- beta-Ga2O3 [C2/m], point defect As_O, O site (3 × Ga, 1.84–1.94 Å), q = +1: r2SCAN meta-GGA Bader charge of O (mean over 2 atoms 3.1 Å from the defect's centre) -1.29 e, Bader charge of O (mean over 3 atoms 3.2 Å from the defect's centre) -1.29 e, Bader charge of Ga (one atom 3.3 Å from the defect's centre) 1.98 e, Bader charge of O (one atom 3.9 Å from the defect's centre) -1.30 e
- Li2Si [R-3m], after r2SCAN structural relaxation: PBEsol + Boltzmann transport with a constant mean free path (remark: the same calculation in r2SCAN missed its lab check; so anisotropic that a polycrystal's value can lie far from the mean) ordinary weak-field Hall coefficient at 295 K (negative if electron-like) (field along a) -4.08 ×10⁻¹⁰ m³/C, ordinary weak-field Hall coefficient at 295 K (negative if electron-like) (field along c) -1.89 ×10⁻¹⁰ m³/C, ordinary weak-field Hall coefficient at 295 K (negative if electron-like) (averaged over directions) -3.35 ×10⁻¹⁰ m³/C
- missing nitrogen atom near the interface of Al0.25Ga0.75N coherently grown on GaN(0001), 6.2 Å inside GaN from its N-polar (000-1) interface with Al0.25Ga0.75N (interface 2), bonded to 4 Ga: r2SCAN meta-GGA (remark: one site in one model; the same calculation in HSE06 missed its lab check) effective correlation energy U (charge +2) -0.04 eV, effective correlation energy U (charge +1) 2.55 eV, effective correlation energy U (charge 0) 0.15 eV
- F-doped silicon oxide (SiOF) with 7 at.% F (amorphous Si36F8O68 model), reaction Si-F + HF → Si-F + HF of one molecule with one Si-F bond, one 1.59 Å bond chosen for a low-energy final state, first coordination shell 1 F + 3 O around the attacked Si and 1 Si around the leaving F: r2SCAN+rVV10 (remark: not checked against measurements; the glass is a bond-switching model) energy of the molecule beside the bond before it reacts (relative to the free gas and the empty glass) -0.48 eV
- Ru [P63/mmc], Hf on Ru's site at the top of the slip by 1/3[1-100] on (0001): RPBE on r2SCAN geometries (remark: not checked against measurements; the reference site may not be converged) segregation energy (on the site nearest the fault plane, negative if bound) -0.628 eV
- hydrogen-passivated Si(111) surface with one H per outermost Si atom, C atom (in C2H5; bonded to 2 H and C, and to Si of the surface) of reacted C2H4 (turned into C2H5 (with H from the slab, on Si)), surface coverage 0.87 nm⁻²: PBEsol ΔSCF on r2SCAN+rVV10 geometries (remark: other products may be lower) core-level C 1s binding energy (from the vacuum level of the adsorbate-free surface, calibrated to one measured line) 288.84 eV
- amorphous In-Ga-Zn oxide (In:Ga:Zn = 1:2:1), O atom (bonded to 1 In, 1 Ga and 1 Zn; 2.66 Å from the defect) at an O vacancy holding one H (charge +1; as H on metal; the missing O was bonded to 3 In and 1 Ga; nearest metals In at 1.9 Å, In at 2.5 Å, In at 2.6 Å, Ga at 2.7 Å and Zn at 3.0 Å): r2SCAN meta-GGA (remark: such values missed their lab check; a learned potential made the glass; includes a lasting rearrangement of the glass) quadrupole coupling C_Q of ¹⁷O 5.69 MHz, field-gradient asymmetry η 0.25
- a-SiO2 with 4.1 surface OH sites per nm², band of the antisymmetric Si-O stretch of OH bonded to Si (mixed with the bend of OH bonded to Si; motion of the slab's own bonds; one mode per cell) at the reacting site after the step O-H* + SiMe3Cl → O-SiMe3* + HCl, cell area 1.5 nm²: rev-vdW-DF2 (remark: such values missed their lab check in r2SCAN+rVV10; one small patch, and a learned potential made the glass; the product may have lower forms) harmonic wavenumber 1018 cm-1
- amorphous In-Ga-O with In:Ga = 1:5, O atom (bonded to 1 In and 3 Ga at 1.86 to 2.32 Å), pristine, quenched model 2: HSE06 on r2SCAN geometries (remark: such values missed their lab check; a learned potential made the glass) quadrupole coupling C_Q of ¹⁷O -2.74 MHz
- Si-N bond breaking by OH⁻(aq) in SiCN modeled as a Si(CH2SiH3)(OH)2-NHSiH3 cluster, 3 additional explicit water molecules, 1 M etchant, associative mechanism: ωB97M-V/C-PCM//B3LYP-D4 (remark: this method missed its lab check) Gibbs energy of the reactant complex relative to the separated reactants (25 °C) -9.9 kJ/mol, Gibbs energy of the first transition state relative to the separated reactants (Si-O forms, 25 °C) 45.7 kJ/mol, Gibbs energy of the intermediate relative to the separated reactants (adduct, 25 °C) 24.7 kJ/mol, Gibbs energy of the second transition state relative to the separated reactants (Si-N breaks and H transfer, 25 °C) 61.3 kJ/mol, Gibbs energy of the product complex relative to the separated reactants (25 °C) -38.7 kJ/mol
- gaseous Se(NHMe)2, name: bis(methylamido)selenium: binary-encounter-Bethe (BEB) theory on Hartree-Fock orbitals with an ωB97M-V threshold (remark: not checked against measurements) peak total electron-impact ionization cross section 14.1 Å², electron energy at the peak of the ionization cross section 72 eV
- host-network oxygen near the interface of a-InGaZnO4 covered by a-Al2O3, 1.5 Å into the amorphous InGaZnO4 from interface 1, total charge +1, reaction: O-H → H on another O, sought towards the channel's middle: HISS (remark: one path at one site in one model; not checked against measurements) forward barrier 0.63 eV, reverse barrier 0.15 eV, reaction energy (final less initial state) 0.48 eV
- low-density a-InGaZnO4 model with ρ = 5.24 g·cm⁻³, Zn atom (bonded to 4 O; 2.94 Å from the defect) at interstitial H (charge -1; as H on metal; nearest metals Ga at 1.6 Å, In at 2.7 Å, Ga at 2.7 Å, Ga at 2.9 Å and Zn at 2.9 Å): r2SCAN meta-GGA (remark: not checked against measurements; a learned potential made the glass; usually not the lowest form at this charge; without the cell's charged background, about 0.2 eV higher per unit of positive charge; with the core hole its sign may differ) initial-state Zn 1s binding-energy shift (relative to its element's mean in the defect-free film) 0.16 eV, initial-state Zn 1s binding-energy shift (relative to the same atom without the defect) -0.04 eV
- amorphous In-Ga-Zn-O (In:Ga:Zn = 5:1:6), O atom (bonded to 3 In; to 4 In without the defect; 2.65 Å from the defect) at an O vacancy holding one H (charge +1; as H on metal; the missing O was bonded to 1 In, 1 Ga and 1 Zn; nearest metals Ga at 1.8 Å, Zn at 2.0 Å, In at 2.5 Å, Zn at 3.3 Å and In at 3.8 Å): r2SCAN meta-GGA (remark: not checked against measurements; a learned potential made the glass; without the cell's charged background, about 0.2 eV higher per unit of positive charge; with the core hole its sign may differ) initial-state O 1s binding-energy shift (relative to its element's mean in the defect-free film) -0.14 eV, initial-state O 1s binding-energy shift (relative to the same atom without the defect) -0.13 eV
- bare W(110), reaction AlMe2(OiPr) → AlMe(OiPr)* + Me* (AlMe2(OiPr) = isopropoxodimethylaluminium) at a full inhibitor layer of butanethiol (bound by BuSH → C4H9* + S* + ½ H2; 2.7 per nm²), 1.48 nm² cell: optB88-vdW//r2SCAN+rVV10 (remark: not checked against measurements; the inhibitors move aside, over an unknown barrier) reaction energy (from the separated reactants to the adsorbed products) -0.90 eV
- gas-phase reaction SeH(OtBu) → SeH(OH) + Me2C=CH2: ωB97M(2)//PBE0-D3(BJ) (remark: not checked against measurements) reaction enthalpy at 298 K 75.0 kJ/mol